{"formula": "CdMnCl4", "case": "sheet", "xc": "PBEsol", "EA [eV]": 4.36}
{"formula": "GeBiSbTe₄", "case": "2D slab", "xc": "HSE06", "EA [eV]": 4.13}